Fe4 Mn1 V1 (No. 187), (0001) plane strained biaxially by +3% by rev-vdW-DF2 (remark: doubtful) → net spin moment 1.18 μB/atom
Hf2 N5 Ti2 Zr1 (No. 8), (010) plane strained biaxially by -2.4% by rev-vdW-DF2 → N(E) within ~0.2 eV of EF 0.382 states/eV per atom
O8 P2 Pb3 (No. 5) by PBEsol (remark: doubtful) → mh* (harmonic average over directions) 1.661 m_0
SnWS4 (P-6m2) by rev-vdW-DF2 → enthalpy of formation -0.48 eV/atom
Sr2Cu3O4I2 (I4/mmm) by r²SCAN → spin polarization around the Fermi energy 16.98 %
O3 Sr1 Zr1 (No. 127) by PBEsol → enthalpy of formation -3.40 eV/atom [experiment: O3 Sr1 Zr1 (Pnma): formation enthalpy = -422.6 kcal/mol (298 K)]
Nb1 S4 W1, sheet by PBE → N(E) within ~0.2 eV of EF 0.444 states/eV per atom
Cl4 Ti1 (No. 13), lattice parameters set to HfCl4 values by PBE+D3(BJ) (remark: doubtful) → mh* (harmonic average over directions) 3.134 m_0